Computed values

When the (V_N–C_N) defect complex in sinoite (disilicon dinitride oxide) (charge +3, spin 1/2, about C1 symmetry, nucleus: Si with 1 O at 1.61 Å, 2 N at 1.71 to 1.72 Å and 1 C at 1.81 Å, 1.81 Å from the atom with the most spin) is calculated with DD-PBE0 on HSE06 geometries (remark: the isotropic part lacks core polarization), the Si-29 contact hyperfine constant is 31.6 MHz and the silicon-29 dipolar hyperfine coupling constant (A∥ − A_iso)/2 is -0.99 MHz. We ran rev-vdW-DF2 on adsorbed Ir(CH₂CHCH₂)(CO)₂ on Ir(211) and found that its net Bader charge of the adsorbate is -0.16 e, its ΔΦ upon adsorption (1 adsorbate per 1.09 nm²) is -0.12 eV and its highest unscaled harmonic adsorbate frequency ω_max is 3009 cm⁻¹.